## InRhSbO6 in P-31c
DFT-r2SCAN results
nearest-neighbour Rh–O distance: 1.99 Å
nearest-neighbour Sb–O distance: 1.99 Å
nearest-neighbour In–O distance: 2.19 Å

## Ag₃Au₆Zn in P2₁/m
DFT-r2SCAN results
Fermi-level DOS including spin-orbit effects: 0.29 per eV per atom

## Rb₂GaB₅O₁₀·4H₂O in C222₁
DFT-r2SCAN results
m_h* along c: 6.5 m_e
hole mass along the a-axis: 12 m_e
hole effective mass along the b axis: 29 m_e

## LaMgNi₂P₂ in P3̄m1
DFT-r2SCAN results
B_0: 114 GPa

## ordered Au₃In₀.₅Ga₀.₅ in P4/mmm
DFT-r2SCAN results
PDOS(E_F) of gold 5d orbitals per eV per atom of Au: 0.10
PDOS(E_F) of indium 5s orbitals per eV per atom of In: 0.11
PDOS(E_F) of indium 5p orbitals per eV per atom of In: 0.42
PDOS(E_F) of gallium 4s orbitals per eV per atom of Ga: 0.17
PDOS(E_F) of gallium 4p orbitals per eV per atom of Ga: 0.45

## C₁₀H₁₃N₃O₆ in P1
r²SCAN+rVV10 results
hull distance: 173 meV atom⁻¹
atomization energy per atom: 4.82 eV/atom
mass per unit volume: 1.65 g/cm3

## U₂NpZrN₄ in P2/m
DFT-r2SCAN results
Np 5f orbital occupancy per atom: 3.9
E_F-referenced center of mass of the occupied Np 5f partial DOS: -1.02 eV
Zr 4d orbital occupancy per atom: 2.3
E_F-referenced center of mass of the occupied Zr 4d partial DOS: -3.23 eV
N 2p orbital occupancy per atom: 3.8
E_F-referenced center of mass of the occupied N 2p partial DOS: -4.10 eV

## LaSmNI₂Br in C2/m
r²SCAN+rVV10 shifted to the HSE06 gap results
refractive index extrapolated to infinite wavelength: 2.22
high-frequency dielectric constant: 4.94
real part of the complex refractive index at 589 nm: 2.33
zero-frequency electronic birefringence Δn(0): 0.078
birefringence (λ = 589 nm): 0.098
direct absorption edge (α = 1 μm⁻¹): 2.77 eV

## Mn₅Ga₂Si in I4/mmm
DFT-r2SCAN results
average Mn Bader charge: 0.23 e
average Ga Bader charge: -0.24 e
average Si Bader charge: -0.65 e

## BaHgPaCl₆ in P3̄1c
r²SCAN+rVV10 results
nearest-neighbour Pa–Cl distance: 2.65 Å
nearest-neighbour Ba–Cl distance: 3.09 Å
nearest-neighbour Hg–Cl distance: 3.46 Å

## NaSr₂AcTe₄ in P2/m
r²SCAN+rVV10 results
mean Bader basin volume V_Bader of Na: 10.6 Å³
mean Bader basin volume V_Bader of Sr: 20.6 Å³
mean Bader basin volume V_Bader of Ac: 27.4 Å³
mean Bader basin volume V_Bader of Te: 53.6 Å³

## Li8Nd7Ge10 in Cmmm
DFT-r2SCAN results
reflectivity at 450 nm: 46 %
reflectivity at 550 nm: 47 %
reflectivity at 633 nm: 47 %
reflectivity at 650 nm: 46 %

## Bi₂Cu₂ScO₄S₂ in I4/mmm
r²SCAN+rVV10 results
λ_dip (reflectance): 720 nm
reflectivity at the dip: 16 %

## K₃Sc₂TiTe₆ in C2/m
r²SCAN+rVV10 results
electron DOS effective mass: 2.8 m_e
effective DOS N_c (T = 300 K): 1.2e+20 per cm³
energy offset of the next same-spin conduction band: 0.01 eV
valence-band hole effective mass: 6.3 m_e
hole density-of-states effective mass: 5.5 m_e
effective density of states in the valence band at 300 K: 3.2e+20 per cm³

## Mg₂PtZn in I4̄m2
DFT-r2SCAN results
PDOS(E_F) of platinum 5d orbitals per eV per atom of Pt: 0.13
PDOS(E_F) of zinc 3d orbitals per eV per atom of Zn: 0.004

## La₃Sb₂Se in Immm
r²SCAN+rVV10 results
average La Bader charge: 1.59 e
average Sb Bader charge: -1.66 e
average Se Bader charge: -1.43 e